Computed values

compound & space group & case & functional & remark & result & experimental value \\
\hline
AlScO3 & R-3, #148 & - & DFT-PBE & - & formation energy -3.23 eV/atom & - \\
rhombohedral SnCdO3 & - & (11-20) face, 8.2 Å slab & DFT-PBE & - & ionization potential 6.78 eV & - \\
CdTe & - & (1 1 0) face, 18.4 Å slab & PET-MAD-S 1.6 (machine-learned potential) & - & surface energy 0.29 J/m2 & - \\
KRbZrF6 & P-3m1 & - & PET-MAD-S 1.6 (machine-learned potential) & - & shear modulus (Hill average) 16.18 GPa; Young's modulus (Hill average) 41.06 GPa; elastic constant C11 56.92 GPa; elastic constant C12 21.07 GPa; elastic constant C13 18.11 GPa; elastic constant C33 41.44 GPa & - \\
Ga2BiSe4 & P4/nnc & neutral Ga vacancy (site 1 of 2), 28-atom cell & PBE0 & doubtful: the cell's symmetry or starting geometry may have kept it from a lower structure & net spin moment of the cell 0.497 μB; largest spin moment on one atom 0.060 μB & - \\
Ag2Sb2TeSe3 & I4/mmm & - & DFT (LDA) & doubtful: it includes the strain energy of another functional's geometry & energy of mixing from AgSbTe2 and AgSbSe2 in the P4/mmm structure -2.146 meV/atom & - \\
Ge3Si3N8 & Pm & - & DFT-PBEsol & - & lattice constant a 7.815 Å; lattice constant b 2.995 Å; lattice constant c 7.845 Å; density 4.313 g/cm³; mean distance to the nearest neighbour 1.762 Å; β of the conventional cell 119.7 ° & - \\
BiSbSeTe2 & R3m & sheet, 1 layer & DFT (LDA) & doubtful & ionization potential 5.34 eV & - \\
NiCo2Si6 & P-3m1, #164 & (10-10) face, 13.0 Å slab & DFT (LDA) & - & density of states within about 0.2 eV of the Fermi level 0.372 states/eV per atom & - \\
NbTiO4 & I-4m2, #119 & - & DFT-PBEsol & - & largest spin moment on one atom 0.443 μB & - \\
CsCl-type AuMg & - & (1 1 0) face, 9.2 Å slab & DFT-PBEsol & - & density of states within about 0.2 eV of the Fermi level 0.331 states/eV per atom & - \\
Te5Se & P1 & - & DFT-PBEsol & - & energy of mixing from Te and Se in the P3121 structure -3.060 meV/atom & - \\
Sn4S4Te3Se & P3m1, #156 & nanosheet, 2L & PBE+D3(BJ) & - & mean distance to the nearest neighbour 2.711 Å; height between the outermost atoms 9.510 Å; mean spacing of the layers 6.165 Å & - \\
AlSb & - & (1 1 0) face, 8.8 Å slab & DFT-PBE & - & ionization potential 4.86 eV & ionisation energy = 5.22 eV (single crystal, (110) face, 2e+17 carriers per cm³, 300 K, p-type, photoemission threshold) \\
SnPd2Li & Fm-3m, #225 & neutral Pd vacancy (V_Pd), relative to the pure elements, supercell of 32 atoms & DFT (LDA) & doubtful: it includes the strain energy of another functional's geometry & formation energy 1.11 eV & - \\
Al4InSb5 & Imm2, #44 & (1 0 0) face, 8.9 Å slab & DFT-PBE & - & mean distance to the nearest neighbour 2.702 Å; distance between the film's outermost nuclei 7.410 Å; shortest distance between two atoms 2.672 Å & - \\